Simulation summary

Calculations on oxygen-site fluorine in wurtzite BeO (charge +1, atom: Be with 3 O at 1.59 to 1.60 Å and 1 F at 1.80 Å, 1.8 Å from the defect) with HSE06 ΔSCF on r2SCAN geometries (remark: such values missed their lab check, which had only other elements) yield a Be 1s XPS chemical shift relative to the defect-free host of 1.38 eV.